Within MACE-MPA-0 (machine-learned potential), CdGaAsO (space group R3m) is found to have an elastic stiffness c44 of 10.84 GPa, a Poisson's ratio from the Hill-averaged bulk and shear moduli of 0.398, a longitudinal sound speed in the polycrystalline material of 4.009 km/s, a transverse wave speed cT in a polycrystalline solid of 1.652 km/s and an elastic Debye temperature θD of 204.6 K.
Within PET-OMat-S (machine-learned potential), MgCu2ZrTe4 (space group I-42m) is found to have an elastic stiffness c44 of 11.87 GPa, a Poisson's ratio from the Hill-averaged bulk and shear moduli of 0.390, a longitudinal sound speed in the polycrystalline material of 3.386 km/s, a transverse wave speed cT in a polycrystalline solid of 1.440 km/s and an elastic Debye temperature θD of 155.0 K.
Sc3FeRh2 (space group P4/mmm) was studied in PET-OMat-S (machine-learned potential), where its elastic stiffness c44 equals 44.38 GPa, its Poisson's ratio from the Hill-averaged bulk and shear moduli equals 0.305, its longitudinal sound speed in the polycrystalline material equals 5.425 km/s, its transverse wave speed cT in a polycrystalline solid equals 2.871 km/s and its elastic Debye temperature θD equals 377.0 K.
Within PET-OMAD-S (machine-learned potential), CaPtAl3 (space group I4mm) is found to have an elastic stiffness c44 of 40.26 GPa, a Poisson's ratio from the Hill-averaged bulk and shear moduli of 0.326, a longitudinal sound speed in the polycrystalline material of 4.663 km/s, a transverse wave speed cT in a polycrystalline solid of 2.368 km/s and an elastic Debye temperature θD of 294.5 K.
Within PET-OMat-S (machine-learned potential), Mg2CoCu3 (space group R-3m) is found to have an elastic stiffness c44 of 38.31 GPa, a maximum phonon frequency at Γ (simulation cell) of 318.3 cm^-1, a Poisson's ratio from the Hill-averaged bulk and shear moduli of 0.299, a longitudinal sound speed in the polycrystalline material of 5.178 km/s, a transverse wave speed cT in a polycrystalline solid of 2.772 km/s and an elastic Debye temperature θD of 382.4 K.
Within PET-OMAD-S+D3(BJ) (machine-learned potential), SrAg2Te2 (space group I4/mmm) is found to have an elastic stiffness c44 of 22.05 GPa, a Poisson's ratio from the Hill-averaged bulk and shear moduli of 0.311, a longitudinal sound speed in the polycrystalline material of 3.619 km/s, a transverse wave speed cT in a polycrystalline solid of 1.893 km/s and an elastic Debye temperature θD of 215.5 K.
Within PET-OMat-S (machine-learned potential), Sc3Te2Se (space group P-3m1) is found to have an elastic stiffness c44 of 47.39 GPa, a Poisson's ratio from the Hill-averaged bulk and shear moduli of 0.314, a longitudinal sound speed in the polycrystalline material of 4.368 km/s, a transverse wave speed cT in a polycrystalline solid of 2.275 km/s and an elastic Debye temperature θD of 263.0 K.
Within PET-OMat-S (machine-learned potential), InSbO3 (space group R3m) is found to have an elastic stiffness c44 of 13.17 GPa, a Poisson's ratio from the Hill-averaged bulk and shear moduli of 0.360, a longitudinal sound speed in the polycrystalline material of 4.138 km/s, a transverse wave speed cT in a polycrystalline solid of 1.934 km/s and an elastic Debye temperature θD of 254.7 K.
Within PET-OMat-S (machine-learned potential), Sr2Pt3Sn (space group R-3m) is found to have an elastic stiffness c44 of 27.62 GPa, a Poisson's ratio from the Hill-averaged bulk and shear moduli of 0.318, a longitudinal sound speed in the polycrystalline material of 3.636 km/s, a transverse wave speed cT in a polycrystalline solid of 1.877 km/s and an elastic Debye temperature θD of 223.6 K.
Within PET-OMAD-S (machine-learned potential), Zn2SeTe (space group P3m1) is found to have an elastic stiffness c44 of 20.67 GPa, a Poisson's ratio from the Hill-averaged bulk and shear moduli of 0.303, a longitudinal sound speed in the polycrystalline material of 3.973 km/s, a transverse wave speed cT in a polycrystalline solid of 2.111 km/s and an elastic Debye temperature θD of 239.7 K.
YZr2Rh3 (space group P4/mmm) was studied in PET-OMAD-S (machine-learned potential), where its elastic stiffness c44 equals 36.93 GPa, its Poisson's ratio from the Hill-averaged bulk and shear moduli equals 0.383, its longitudinal sound speed in the polycrystalline material equals 4.506 km/s, its transverse wave speed cT in a polycrystalline solid equals 1.965 km/s and its elastic Debye temperature θD equals 252.0 K.
Within DFT (PBEsol), MgCd2ZnO4 (space group R3m) is found to have an elastic stiffness c44 of 15.09 GPa, a Poisson's ratio from the Hill-averaged bulk and shear moduli of 0.405, a longitudinal sound speed in the polycrystalline material of 5.026 km/s, a transverse wave speed cT in a polycrystalline solid of 2.013 km/s and an elastic Debye temperature θD of 282.6 K.
NaMg2AlSe4 (space group I-42m) was studied in PET-MAD-S 1.6 (machine-learned potential), where its elastic stiffness c44 equals 24.25 GPa, its Poisson's ratio from the Hill-averaged bulk and shear moduli equals 0.341, its longitudinal sound speed in the polycrystalline material equals 4.371 km/s, its transverse wave speed cT in a polycrystalline solid equals 2.147 km/s and its elastic Debye temperature θD equals 241.0 K.
TiV4AlC2 (space group P-6m2) was studied in MACE-MPA-0 (machine-learned potential), where its elastic stiffness c44 equals 40.19 GPa, its Poisson's ratio from the Hill-averaged bulk and shear moduli equals 0.366, its longitudinal sound speed in the polycrystalline material equals 7.488 km/s, its transverse wave speed cT in a polycrystalline solid equals 3.444 km/s and its elastic Debye temperature θD equals 499.1 K.
Within PET-OMat-S (machine-learned potential), Ag2CuAl9 (space group P-3m1) is found to have an elastic stiffness c44 of 14.73 GPa, a Poisson's ratio from the Hill-averaged bulk and shear moduli of 0.455, a longitudinal sound speed in the polycrystalline material of 4.397 km/s, a transverse wave speed cT in a polycrystalline solid of 1.267 km/s and an elastic Debye temperature θD of 169.7 K.
AuInS2 (space group P42/m) was studied in MACE-MPA-0 (machine-learned potential), where its elastic stiffness c44 equals 4.28 GPa, its Poisson's ratio from the Hill-averaged bulk and shear moduli equals 0.247, its longitudinal sound speed in the polycrystalline material equals 1.826 km/s, its transverse wave speed cT in a polycrystalline solid equals 1.058 km/s and its elastic Debye temperature θD equals 108.5 K.